DFT results

An O atom (bonded to 3 In; 2.56 Å from the defect) at an O vacancy holding one H (charge +1; as H on metal; the missing O was bonded to 4 In; nearest metals In at 2.0 Å, In at 2.2 Å, In at 2.3 Å, In at 2.6 Å and In at 3.6 Å) in amorphous In-Ga oxide (In:Ga = 2:1) was studied in LAK on r2SCAN geometries (remark: such values missed their lab check; a learned potential made the glass), where its C_Q(¹⁷O) equals 5.18 MHz.
P on O's site in wurtzite ZnO [P63mc] (net spin 0 μB at charge +7 and 1 μB at charge +6) was studied in r²SCAN (remark: it has rearranged away from the named sites; the same atoms are lower as another defect; an unsure charge correction; one vibration describes it poorly; one charge would lose its carrier to a band; from an extrapolated curve; such values missed their lab check), where its Huang–Rhys S of the final charge state +6 after a vertical transition at the geometry of charge state +7 equals 41.
A surface Cu atom (bonded to O, and to Cl of the adsorbate; 0.7 Å below the adsorbate-free surface's top heavy atom) beside reacted SiH2Cl2 (split into ClH2Si (on Cu and O) and Cl (on Cu)) on clean Cu2O(111) surface (surface coverage 0.81 nm⁻²) was studied in r2SCAN on r2SCAN+rVV10 geometries (remark: another termination may be more stable; the surface is metastable, as it has a lower form; includes a rearrangement of the slab; other products may be lower), where its ground-state QTAIM charge of Cu equals 0.50 e and its Bader atomic charge q(Cu) in the core-hole final state, hole charge counted equals 1.05 e.
A Zn atom (bonded to 5 O; to 4 O without the defect; 3.72 Å from the defect) at an O vacancy (charge +2; the missing O was bonded to 2 Ga and 1 Zn; nearest metals Zn at 2.1 Å, Ga at 2.1 Å, Ga at 2.5 Å, Ga at 3.1 Å and Ga at 3.7 Å) in amorphous Ga-Zn oxide (Ga:Zn = 1:1) was studied in HSE06 on r2SCAN geometries (remark: such values missed their lab check; a learned potential made the glass; includes a lasting rearrangement of the glass), where its ⁶⁷Zn C_Q equals 18.8 MHz.
Within RPBE//rev-vdW-DF2, the reaction Mo(N(CH3)2)4* → Mo(CH3NCH2)(N(CH3)2)3* + H* on Si-terminated tetragonal MoSi2(112) precovered with 6.1 Cl per nm² (1.65 nm² cell) (remark: the surface itself rearranges; includes a transfer of charge that depends on the cell, and is probably overstated; the layer rearranges into a higher form than its reference, and a lower one may exist; the search may have missed a lower arrangement of the layer; may include a further rebuilding of the surface) is found to have an E_TS − E_IS, with the adsorbed reactant as initial state of 4.49 eV.
Sn on Zn's site near the interface of amorphous Al2O3 on amorphous InGaZn4O7 (3.7 Å into the amorphous InGaZn4O7 from interface 2, at a site bonded to 5 O) was studied in r²SCAN (remark: one site in one model; shallow levels aren't counted), where its Fermi-level-independent charge state in the band gap of amorphous InGaZn4O7 equals 2 e.
Within DD-PBE0, the N_O defect in a-In-Ga-Zn-O with a cation ratio of In:Ga:Zn = 3:1:1 (parent site O, CN = 3: Zn (1.92 Å), In (2.06 Å), In (2.08 Å)) (remark: a learned potential made the glass; not checked against measurements, and a related check on crystals missed; a single hole may be bound too weakly; one site in one model; includes a lasting rearrangement of the glass) is found to have an effective correlation energy U of -0.24 eV.
Interstitial Ag in beta-Ga2O3 [C2/m] (with the pure elements as reservoirs) was studied in HSE (remark: a lower state may be missing; not checked against measurements), where its formation energy at the VBM for charge state +3 equals 0.00 eV.